Simulation summary

amorphous HfO2 with 6.7 OH/nm², reaction O-H* + Hf(MeCp)2Me2 → O-Hf(MeCp)2Me* + CH4 (Hf(MeCp)2Me2 = dimethylbis(methylcyclopentadienyl)hafnium), A = 1.19 nm² per cell
functional: r2SCAN+rVV10
remark: this method missed its lab check on barriers; a higher saddle may lie on the way; an approximate top, which may be no true saddle; crowded by its periodic images; one patch of a glass that a learned potential made
activation barrier from the adsorbed state: 0.90 eV

hydroxylated α-cristobalite SiO2(101) with 4.9 single silanols per nm², reaction O-Mg(C5H5)* + NH3 → O-Mg(NH2)* + CpH (co-reactant's ligand exchange; following O-H* + MgCp2 → O-Mg(C5H5)* + CpH; the grafted Mg is bonded to one O and one OH of the surface), A = 1.63 nm² per surface cell
functional: RPBE//r2SCAN+rVV10
remark: r2SCAN+rVV10 missed its lab check on barriers
activation energy from the adsorbed state: 1.21 eV
saddle-point energy relative to the separated reactants: 0.60 eV

amorphous Al2O3 with 7.2 OH/nm², reaction O-H* + Ta(NMe2)5 → O-Ta(NMe2)4* + HNMe2 (Ta(NMe2)5 = pentakis(dimethylamido)tantalum), A = 1.11 nm² per cell
functional: rev-vdW-DF2//r2SCAN+rVV10
remark: r2SCAN+rVV10 missed its lab check on barriers; crowded by its periodic images; includes a rearrangement of the surface; one patch of a glass that a learned potential made; other bonds change too; the slab has a lower form
activation barrier from the adsorbed state: 0.29 eV

otherwise clean germanium(001)-2×1, strained by +1.5% in-plane, reaction H* + H* → H2(g) (recombinative desorption) at the two atoms of one dimer (Ge-H and Ge-H), A = 2.64 nm² per surface cell
functional: r2SCAN+rVV10
remark: this method missed its lab check on barriers
activation energy Ea: 1.95 eV
reverse activation energy from the adsorbed products: 0.76 eV

H-terminated Si0.5Ge0.5(100)-(2×1) with one H per dimer atom, etch step (*Si)Si(OH)3 + H2O(g) → *SiH + Si(OH)4(g) (H2O breaking the last Si-Si back bond; once the site has reacted with 2 H2O), starting coordination of the Si site: 3 O at 1.63, 1.64, 1.65 Å + 1 Si at 2.36 Å, scissile bond 2.36 Å, A_cell = 1.22 nm²
functional: rev-vdW-DF2//r2SCAN+rVV10
remark: r2SCAN+rVV10 missed its lab check on barriers; one random arrangement of the alloy
activation energy from the adsorbed state: 1.40 eV
relative TS energy (separated reactants = 0): 0.96 eV

Cl-terminated Si(100)-(2×1) (one Cl per dimer atom), etch step (*Si)2(*SiCl)SiCl → the surface without it + SiCl2(g) (SiCl2 leaving, with its neighbour's Cl; biaxially strained by -2%), simulation cell of 1.14 nm²
functional: rev-vdW-DF2//r2SCAN+rVV10
remark: r2SCAN+rVV10 missed its lab check on barriers; for the first to leave a perfect terrace
reaction barrier: 3.97 eV
largest forward energy span between any two states of the reaction profile, including desorption: 4.48 eV

Al(111) at a terrace loading of 8.2 F/nm², etch step *AlF + *F → AlF2(g) (the Al is an adatom, and takes F from the terrace), surface area of 1.10 nm² per cell
functional: r2SCAN+rVV10
remark: not checked against measurements; other bonds change too
reaction barrier with respect to the path's starting point: 0.12 eV
reverse activation energy from the adsorbed products: 0.48 eV

β-Si3N4(0001) surface with 6.0 NH2 groups and 6.0 NH groups per nm², etch step (*N)2(*NH)SiF + HF(g) + H2O(g) → (*N)2SiF2···*NH2 + H2O(g) (HF adding across the Si-N back bond (to *NH), with H2O as the proton's relay; biaxially strained by +4%), simulation cell of 1.62 nm²
functional: rev-vdW-DF2//r2SCAN+rVV10
remark: r2SCAN+rVV10 missed its lab check on barriers; the saddle covers only part of the step
activation energy from the adsorbed state: 1.11 eV
relative TS energy (separated reactants = 0): -0.05 eV
reverse activation energy relative to the adsorbed products: 0.50 eV
largest forward energy span between any two states of the reaction profile, including desorption: 1.18 eV

Mo(110) at a terrace loading of 3.6 F/nm², etch step *MoF3 + *F → MoF4(g) (the Mo is an adatom, and takes F from the terrace), surface area of 1.12 nm² per cell
functional: rev-vdW-DF2//r2SCAN+rVV10
remark: not checked against measurements; a structure isn't fully relaxed
energy barrier: 0.38 eV
reverse activation energy from the adsorbed products: 0.24 eV

hydroxylated hexagonal La2O3(0001), with 10.0 OH per nm², reaction SiMe3(NMe2) → SiMe3* + NMe2* (with further changes of bonds; SiMe3(NMe2) = (dimethylamino)trimethylsilane), 1.20 nm² cell
functional: optB88-vdW//r2SCAN+rVV10
remark: r2SCAN+rVV10 missed its lab check on barriers; the slab has a lower form; the surface has many forms, and lower ones may exist
activation barrier from the adsorbed state: 1.14 eV
ETS − E(separated reactants): 0.26 eV

bare TiN(100) surface, reaction MoO2Cl2 → MoO2Cl* + Cl* at a full inhibitor layer of ethanethiol (bound by EtSH → C2H5S* + ½ H2; 5.0 per nm²), less one molecule per cell,, A = 1.78 nm² per cell
functional: optB88-vdW//r2SCAN+rVV10
remark: not checked against measurements; from a constrained structure, not a true saddle; its electronic state is in doubt; the inhibitors move aside, over an unknown barrier
activation barrier from the adsorbed state: 0.76 eV

Al0.25Ga0.75N (0001) face covered with adsorbed hydrogen, reaction H* + H* → H2(g) (recombinative desorption) at two neighbouring top atoms (Ga-H and Ga-H), 0.75 ML H coverage, 1.04 nm² surface cell
functional: r2SCAN+rVV10
remark: this method missed its lab check on barriers; one random arrangement of the alloy
activation energy Ea: 2.53 eV
reverse activation energy from the adsorbed products: 0.38 eV

amorphous Ta2O5 with 4.7 OH per nm², reaction pyridine → C5H5N(H)* (in which the surface's O-H bond parts, with what it took from the surface in brackets), 1.27 nm² cell
functional: optB88-vdW//r2SCAN+rVV10
remark: r2SCAN+rVV10 missed its lab check on barriers; from a constrained structure, not a true saddle; one patch of a glass that a learned potential made; the slab has a lower form
activation barrier from the adsorbed state: 0.26 eV
ETS − E(separated reactants): -1.25 eV

amorphous Si36N22C28H54 (SiCN:H, [H] = 39 at.%), reaction Si-H + H2S → Si-SH + H2 of one molecule with one Si-H bond, at the bond with the most stable TS found
functional: rev-vdW-DF2 on r2SCAN+rVV10 geometries
remark: barely checked against measurements; the glass is a bond-switching model; probably about 0.2 eV too low, to judge by coupled cluster on molecules
activation energy relative to the molecule's lowest-energy state next to the bond: 1.74 eV

4H-SiC(0001) surface with each topmost Si atom terminated by one H atom, etch step (*C)3SiF + HF(g) → (*C)2SiF2 + *CH (HF breaking the Si-C back bond), simulation cell of 0.98 nm²
functional: HSE06-D3(BJ)//r2SCAN+rVV10
remark: r2SCAN+rVV10 missed its lab check on barriers; on the hexagonally stacked one of this polytype's two terraces
activation energy from the adsorbed state: 2.67 eV
relative TS energy (separated reactants = 0): 2.43 eV
ΔE‡_rev: 1.50 eV

AlN(0001) surface terminated by NH2 on three quarters of the top Al and by NH3 on the remaining quarter, reaction Mo(PhEt)2 → Mo(PhEt)* + PhEt (Mo(PhEt)2 = bis(ethylbenzene)molybdenum), A = 1.00 nm² per cell
functional: optB88-vdW//r2SCAN+rVV10
remark: r2SCAN+rVV10 missed its lab check on barriers; a lower path may exist; from a constrained structure, not a true saddle; the polar slab has an unscreened field
activation barrier from the adsorbed state: 1.44 eV